Computed values

compound  space group  theory  result
Sc2AlN3  C2/m  r2SCAN  atomic volume 10.4 Å³/atom
Cd4SSeTe2  Pmm2  PET-MAD-S 1.6 (machine-learned potential)  ΔHf -0.53 eV/atom